DFT results

monoclinic Fe1 Ru1 Se4 (P2/m) by DFT (LDA) → Debye characteristic temperature from elastic data 456.1 K
trigonal As2 Ga3 P1 (P3m1) by DFT-PBE → Debye characteristic temperature from elastic data 354.7 K
rock-salt ScN (Fm-3m) by PET-OMat-S+D3(BJ) (machine-learned potential) → Debye characteristic temperature from elastic data 892.9 K; vs experiment: Debye temperature 721 K
monoclinic ordered InP0.6Sb0.4 (Cm) by MACE-MPA-0 (machine-learned potential) → Debye characteristic temperature from elastic data 220.7 K